Computed values

orthorhombic Ga$_2$K$_2$O$_2$STe [Pmm2], (2+2) SL; SevenNet-0 (machine-learned potential); volume: 23.6 A^3/atom